First-principles data

crystal  case  functional  result
gaseous InMeCl⁺  singlet, cation of: chloro(methyl)indium  ωB97X-D3(BJ)  R_In–C 2.081 Å; R_In–Cl 2.211 Å; θ(C–In–Cl) 180 °
gaseous InMe(NiPr2)  name: (diisopropylamido)(methyl)indium  ωB97X-D3(BJ)  center-to-ligand In-C separation 2.192 Å; R_In–N 2.059 Å; θ(C–In–N) 119 °
gaseous [InMe2(NH2)]2  -  PBE0-D3(BJ)  In-C internuclear separation (center-ligand) 2.158 Å; In-N internuclear separation (center-ligand) 2.230 Å; IAO charge on the central In 0.99 e; central-atom In charge from Bader charge analysis 1.39 e; distance between the two central atoms 3.321 Å
gaseous InMe2(NCO)  name: (isocyanato)dimethylindium  ωB97X-D3(BJ)  center-to-ligand In-C separation 2.123 Å; R_In–N 2.070 Å; ∠C–In–C 140 °; min ∠C-In-N 109 °; maximum C-In-N angle 111 °
gaseous In(CH2Ph)Cl2⁻  doublet, anion of: (benzyl)dichloroindium  ωB97X-D3(BJ)  center-to-ligand In-C separation 2.230 Å; center-to-ligand In-Cl separation 2.461 Å; θ(C–In–Cl) 103 °; ∠Cl–In–Cl 106 °
transition state of the gas-phase silylation InCp + SiH4 → In(SiH3) + CpH  S = 0 pathway  ωB97X-D3(BJ)  breaking In–C bond length 2.93 Å; bond order (Mayer) of the In–C bond undergoing cleavage 0.54; breaking H–Si bond length 1.81 Å; bond order (Mayer) of the H–Si bond undergoing cleavage 0.50; forming In–Si bond length 2.90 Å; In–Si Mayer bond order (forming bond) 0.41
gaseous InMe(SiH3)⁻  singlet, anion of: methyl(silyl)indium  ωB97X-D3(BJ)  R_In–C 2.278 Å; R_In–Si 2.731 Å; θ(C–In–Si) 88 °
homogeneous gas reaction in which In(CH3)3 and Zn(C2H5)2 swap ligands to yield In(C2H5)(CH3)2 and Zn(C2H5)(CH3)  -  ωB97X-D3(BJ)  d(In-C) for the reacting bond of reactant 1 2.15 Å; Mayer bond order (MBO) of the reactive In–C bond in the first reactant 1.03; Hirshfeld partial charge on the In atom of the first reactant 0.60 e; r(Zn-C) for the reacting bond of reactant 2 1.96 Å; MBO of the reacting Zn–C bond in reactant 2 0.97; Zn Hirshfeld charge (reactant 2) 0.48 e
homogeneous gas reaction in which In(CH3)3 and Si2H6 swap ligands to yield InH(CH3)2 and CH3SiH2SiH3  -  ωB97X-D3(BJ)  d(In-C) for the reacting bond of reactant 1 2.15 Å; Mayer bond order (MBO) of the reactive In–C bond in the first reactant 1.03; Hirshfeld partial charge on the In atom of the first reactant 0.60 e; r(Si-H) for the reacting bond of reactant 2 1.49 Å; MBO of the reacting Si–H bond in reactant 2 0.95; Hirshfeld charge q(Si) at the reaction centre of the second reactant 0.2 e
gaseous In(tBu)2⁺  singlet, cation of: bis(tert-butyl)indium  ωB97X-D3(BJ)  center-to-ligand In-C separation 2.128 Å; ∠C–In–C 180 °
gaseous In(CH2SiMe3)Cl2⁺  doublet, cation of: dichloro(trimethylsilylmethyl)indium  ωB97X-D3(BJ)  center-to-ligand In-C separation 2.333 Å; center-to-ligand In-Cl separation 2.252 Å; min ∠C-In-Cl 106 °; maximum C-In-Cl angle 107 °; ∠Cl–In–Cl 142 °
gaseous InMe3(NH2Me)  -  PBE0-D3(BJ)  In-C internuclear separation (center-ligand) 2.180 Å; In-N internuclear separation (center-ligand) 2.411 Å; IAO charge on the central In 0.92 e; central-atom In charge from Bader charge analysis 1.28 e
gaseous InMe2(NH2)⁺  doublet, cation of: amidodimethylindium  ωB97X-D3(BJ)  center-to-ligand In-C separation 2.093 Å; R_In–N 2.397 Å; ∠C–In–C 163 °; θ(C–In–N) 98 °
gaseous InMe(OH)2⁻  doublet, anion of: dihydroxo(methyl)indium  ωB97X-D3(BJ)  R_In–C 2.209 Å; shortest In–O bond length (central atom to ligand) 2.086 Å; longest In–O distance from the central atom to a ligand 2.098 Å; min ∠C-In-O 107 °; maximum C-In-O angle 110 °; ∠O–In–O 102 °
gaseous In(tBu)3⁻  doublet, anion of: tris(tert-butyl)indium  ωB97X-D3(BJ)  center-to-ligand In-C separation 2.265 Å; ∠C–In–C 110 °
gaseous InMe3(SMe2)  name: (dimethyl sulfide)trimethylindium  ωB97X-D3(BJ)  center-to-ligand In-C separation 2.167 Å; R_In–S 2.718 Å; minimum C-In-C angle 118 °; widest C–In–C angle 121 °; min ∠C-In-S 95 °; maximum C-In-S angle 97 °